Simulation summary

hybrid DFT (HSE06) gives In_Ga-S_O in β-gallium oxide (remark: In_Ga–S_O(+4) may not be converged) a net magnetic moment of the defect with charge +4 of 0 Bohr magnetons.

hybrid DFT (HSE06) gives Ti_Ge in hexagonal germanium dioxide a net magnetic moment of the defect with charge +1 of 1 Bohr magnetons and a net magnetic moment of the defect with charge 0 of 0 Bohr magnetons.

hybrid DFT (HSE06) gives Cl_i in c-silicon a net magnetic moment of the defect with charge +1 of 0 Bohr magnetons and a net magnetic moment of the defect with charge 0 of 1 Bohr magnetons.

hybrid DFT (HSE06) predicts that Zn_Ga-F_i in wurtzite gallium nitride (remark: Zn_Ga–F_i can rearrange into a lower defect) has a net magnetic moment of the defect with charge 0 of 0 Bohr magnetons, a net magnetic moment of the defect with charge -1 of 1 Bohr magnetons and a net magnetic moment of the defect with charge -2 of 0 Bohr magnetons.